{"formula": "PrPd2As2", "sg": "I4/mmm", "xc": "r²SCAN", "formation energy per atom [eV per atom]": -0.94}
{"formula": "rhombohedral Sc2O3", "sg": "R-3c", "measured": "Sc2O3 (cubic, Ia-3): formation enthalpy = -1908.3 kJ/mol (298 K)", "xc": "r²SCAN", "formation energy per atom [eV per atom]": -3.82}
{"formula": "orthorhombic Mn2Fe3Al3", "sg": "Immm", "xc": "r²SCAN", "formation energy per atom [eV per atom]": -0.19}
{"formula": "cubic PaC", "sg": "Fm-3m", "xc": "r²SCAN", "formation energy per atom [eV per atom]": -0.57}
{"formula": "cubic Ti3TaC4", "sg": "Pm-3m", "xc": "r²SCAN", "formation energy per atom [eV per atom]": -0.96}
{"formula": "tetragonal CaCu6Ge2", "sg": "P4/mmm", "xc": "r²SCAN", "formation energy per atom [eV per atom]": -0.18}
{"formula": "tetragonal LaInO", "sg": "P4/nmm", "xc": "r²SCAN", "formation energy per atom [eV per atom]": -2.24}
{"formula": "rhombohedral ZrNb7", "sg": "R-3m", "xc": "r²SCAN", "formation energy per atom [eV per atom]": 0.04}
{"formula": "tetragonal ZrTa2N", "sg": "P4/nmm", "xc": "r²SCAN", "formation energy per atom [eV per atom]": -0.94}
{"formula": "tetragonal BiCuOTe", "sg": "P4/nmm", "xc": "r²SCAN", "formation energy per atom [eV per atom]": -0.60}
{"formula": "cubic GeF4", "sg": "I-43m", "xc": "r2SCAN+rVV10", "formation energy per atom [eV per atom]": -2.54}
{"formula": "orthorhombic CaZn2Al4", "sg": "Cmmm", "xc": "r²SCAN", "formation energy per atom [eV per atom]": -0.20}
{"formula": "cubic NbGe", "sg": "P213", "xc": "r²SCAN", "formation energy per atom [eV per atom]": -0.39}
{"formula": "Mn4FeGa", "sg": "C2/m", "xc": "r²SCAN", "formation energy per atom [eV per atom]": -0.11}
{"formula": "orthorhombic La2Ni2Si", "sg": "Immm", "xc": "r²SCAN", "formation energy per atom [eV per atom]": -0.53}
{"formula": "triclinic Ni3ZnSi2", "sg": "P1", "xc": "r²SCAN", "formation energy per atom [eV per atom]": -0.43}